We ran r2SCAN on Y$_{5}$SiS$_{4}$ (I4/m, No. 87) and found that its total magnetic moment per atom is 0.00 μ_B/atom.